Formula, System, Functional, Remark, Result
amorphous Al65Si35 oxynitride with 37% N, -, r2SCAN+rVV10, a learned potential made the glass; this method failed its lab check; its conductivities tend to be low, Allen–Feldman (AF) thermal conductivity at T = 300 K 1.36 W/mK; 300 K thermal diffusivity 0.601 mm²/s
Si0.4286N0.5714 glass, "S-for-Si substitution, mean over sites", hybrid DFT (HSE06), this method missed its lab check in oxides; a learned potential made the glass, "vertical defect level above E_v, charge state +1 to 0 1.74 eV; vertical (Franck–Condon) +1 → 0 transition level below the CBM 2.46 eV; vertical defect level above E_v, charge state -1 to 0 0.61 eV; vertical (Franck–Condon) -1 → 0 transition level below the CBM 3.60 eV"
In40O60 glass, "interstitial Cl atom, mean over sites", DFT (r2SCAN), the same calculation in HSE06 failed its lab check; a learned potential made the glass, (0/+1) level relative to the valence band maximum 0.90 eV; (-1/0) level relative to the valence band maximum 0.42 eV; (-1/+1) level relative to the valence band maximum 0.66 eV
SiO2-Al2O3-B2O3 glass (molar ratio 68.4:23.7:7.9), -, r2SCAN+rVV10, a learned potential made the glass, mean Born charge of Al 2.67 e; mean Born charge of B 2.17 e; mean Born charge of O -1.63 e; mean Born charge of Si 3.17 e